With PBE, we obtain for a hexagonal lanthanum oxide(11-20) slab (thickness t = 7.8 Å) (remark: doubtful: it includes the strain energy of another functional's geometry) a specific surface energy of 0.94 J m-2. With r2SCAN, we obtain for the (0001) facet of hafnium carbide (HfC) in P63/mmc (thickness t = 7.0 Å) a specific surface energy of 1.75 J m-2. When HfC (phase not stated) is measured, the mean surface energy is 2.13 J/m² (1723 K, multiphase equilibrium).